[DFT (r2SCAN)] Ti3Ca2N5 (R-3m, no. 166): net magnetization = 0.00 μB per atom
[r2SCAN+U] nickel tantalate (Pbcn, no. 60) (remark: the magnetic order is undecided): magnetic polarization J = 0.23 T, energy by which FM order is favored over the best competing order = 0.0 meV per magnetic atom
[Boltzmann equation in r2SCAN] Hf2(BO4)(PO4) (I-4m2), temperature: 300, grain: 20: isotropic average of the lattice thermal conductivity tensor at room temperature (Boltzmann transport, r2SCAN meta-GGA) = 18.36 W/m·K, lattice thermal conductivity along the least conductive direction at room temperature (BTE, r2SCAN) = 17.07 W/m·K, highest-to-lowest directional ratio of lattice thermal conductivity κ_l at room temperature obtained by solving the BTE with r2SCAN force constants = 1.23, average phonon linewidth-to-frequency ratio at room temperature from the Boltzmann transport equation with r2SCAN = 1.00 %, relative coherence contribution to the lattice thermal conductivity at room temperature (BTE, r2SCAN) = 2.00 %, average lattice thermal conductivity at room temperature for a grain size of 20 nm (r2SCAN) = 4.8 W/m·K
[DFT (r2SCAN)] Ti2Rb2Cs4O7 (P21/c, no. 14), temperature: 300: r2SCAN Boltzmann-transport lattice thermal conductivity κ_l along the best-conducting direction at room temperature = 0.59 W/m·K, isotopically pure average lattice thermal conductivity at room temperature (r2SCAN, BTE) = 0.57 W/m·K, four-phonon scattering fraction for heat-carrying modes at room temperature from the Boltzmann transport equation with r2SCAN = 18.6 %, phonon MFP at 50% of cumulative κ_L at room temperature from the Boltzmann transport equation with r2SCAN = 11.3 nm, lattice contribution to the thermal conductivity along a at room temperature (Boltzmann transport, r2SCAN functional) = 0.59 W/m·K, lattice thermal conductivity along the b axis at room temperature (BTE, r2SCAN) = 0.57 W/m·K
[hybrid DFT (HSE06)] boron nitride (P63mc, no. 186), temperature: 300, grain: 2: isotopically pure mean κ_L at room temperature (HSE06, BTE) = 83.12 W/m·K, relative weight of the four-phonon channel in the scattering of phonons that carry heat, from HSE06-based Boltzmann transport at room temperature = 10.2 %, phonon mean free path at 50% cumulative lattice thermal conductivity at room temperature (BTE, HSE06) = 297.3 nm
[r2SCAN+rVV10] WTeSe (P63mc, no. 186): calculated density = 9.40 g/cc, E_compound − E_competing phases = 44 meV/atom, cohesive energy of the solid = 4.85 eV/atom
[DFT (r2SCAN)] V2Ag2Te3 (P63/mmc, no. 194): formation energy from the elements = -0.35 eV/atom
[r2SCANh] Ta4TiZrO8N4 (P-1, no. 2) (remark: without LO-TO splitting): top zone-centre optical mode = 841 cm^-1
[r2SCAN+rVV10] AuAlTe2 (I-42d), (110) surface: surface energy σ = 0.32 J m⁻²
[r2SCAN+rVV10] ordered Hg0.75Cd0.25Te (P-43m, no. 215), (110) surface: surface energy σ = 0.29 J m⁻²
[hybrid DFT (HSE06)] RbTaO3 (R-3), temperature: 300: lattice thermal cond. κ_latt ∥ c (T = 300 K, HSE06, Boltzmann eq.) = 1.28 W/m·K
[a model fitted to full electron-phonon transport (PBEsol, on bands fitted to HSE06's, with spin-orbit coupling)] PdNa2H4 (I4/mmm, no. 139), carriers: electrons: peak directionally averaged thermoelectric power factor for electrons, predicted by a model fit to full matrix elements = 4.9 μW/(cm K²)